Calculated properties

r²SCAN+U shifted to the HSE06 gap gives Cu2Mn3VP6O24 in No. 1 a refractive index (589 nm, 47° from c) of 1.96, an index of refraction at 38° to the b-axis for a wavelength of 589 nm of 2.05 and a 589 nm refractive index along an indicatrix axis inclined at 15° to a of 2.09.

r²SCAN+rVV10 shifted to the HSE06 gap predicts that PtSe2F in P-1 has a refractive index (589 nm, 32° from c) of 3.64, an index of refraction at 30° to the b-axis for a wavelength of 589 nm of 4.80 and a 589 nm refractive index along an indicatrix axis inclined at 26° to a of 4.81.

r²SCAN+rVV10 shifted to the HSE06 gap predicts that C15H12BrNO2S in No. 2 has an index of refraction at 57° to the b-axis for a wavelength of 589 nm of 1.57, a 589 nm refractive index along an indicatrix axis inclined at 30° to a of 2.00 and a refractive index (589 nm, 32° from c) of 2.50.

r²SCAN shifted to the HSE06 gap predicts that Cu2Ca4SrN4 in No. 130 has a n(E ⊥ c) at 589 nm of 2.51 and a refractive index for 589 nm light polarised parallel to the c-axis of 3.01.

r²SCAN+rVV10 shifted to the HSE06 gap gives BiK2Fr4Sb in No. 187 a n(E ⊥ c) at 589 nm of 1.19 and a refractive index for 589 nm light polarised parallel to the c-axis of 2.05.

r²SCAN+U shifted to the HSE06 gap gives Ag2Mn2Fe(PO4)3 in C2 a refractive index n along [010] at λ = 589 nm of 1.94, a refractive index (589 nm, 3° from c) of 2.00 and a n (λ = 589 nm, E nearly ⊥ bc) of 2.15.

r²SCAN+U+rVV10 shifted to the HSE06 gap predicts that MnPb2CsCl8 in No. 2 has a refractive index (589 nm, 24° from c) of 1.94, an index of refraction at 45° to the b-axis for a wavelength of 589 nm of 2.06 and a n (E ∥ a, λ = 589 nm) of 2.11.

r²SCAN+rVV10 shifted to the HSE06 gap predicts that Tl2YGaBr6 in R3 has a n(E ⊥ c) at 589 nm of 2.17 and a refractive index for 589 nm light polarised parallel to the c-axis of 2.09.